First-principles data

Pd2Sb (space group Cmc21, orthorhombic) by r2SCAN+SOC -> enthalpy of formation -0.4 eV per atom
Sc4SnSb2Se (space group I-42m) by hybrid DFT (HSE06) -> enthalpy of formation -0.7 eV per atom
RuCl2F6 (space group R-3, rhombohedral) by OFR2 (remark: doubtful: it includes the strain energy of another functional's geometry) -> enthalpy of formation -1.3 eV per atom
MoInO4 (space group Cmmm, orthorhombic) by DFT-PBEsol -> enthalpy of formation -1.8 eV per atom
Ca3MgS4 (space group Cmmm, orthorhombic) by DFT (LDA) (remark: doubtful: it includes the strain energy of another functional's geometry) -> enthalpy of formation -2.3 eV per atom
Sr2Ti2O5 (space group P4/mmm, tetragonal) by SevenNet-l3i5 (machine-learned potential) -> enthalpy of formation -2.9 eV per atom
Zr2Al3Ni (space group R-3m, rhombohedral) by BEEF-vdW -> enthalpy of formation -0.6 eV per atom
Y2TiNb3Ge4 (space group C222) by PET-OMat-S (machine-learned potential) -> enthalpy of formation -0.6 eV per atom
NbCo4Al3 (space group P4/mmm, tetragonal) by DFT (LDA) -> enthalpy of formation -0.6 eV per atom
Mg2Zn3Se3Te2 (space group R3m) by DFT-PBEsol -> enthalpy of formation -0.7 eV per atom
VTi2C2 (space group P63/mmc, hexagonal) by MACE-MPA-0 (machine-learned potential) -> enthalpy of formation -0.6 eV per atom
K3Na2AuO2Te (space group P-4m2, tetragonal) by DFT-PBEsol -> enthalpy of formation -1.0 eV per atom